Crystal & Space group & Case & Method & Result \\
\hline
Zr5Al2C3 & R-3m & Ta_Zr (site 1 of 3), 20% Ta substitution & optB86b-vdW & electronic density of states near the Fermi level (within about 0.4 eV) 0.346 states/eV per atom \\
CuGaAsCl & Cc & (0 1 0) slab, 11.8-Å-thick slab & GGA-PBE & conduction band minimum below the vacuum level 3.9 eV \\
PtPdGe2 & Pmc21 & (0 1 0) slab, 18.5-Å-thick slab & GGA-PBEsol & electron work function 4.8 eV \\
Mg3Al2N4 & C2/c & - & GGA-PBEsol & a-axis length 9.869 Å; lattice constant b 7.266 Å; lattice parameter c 5.430 Å \\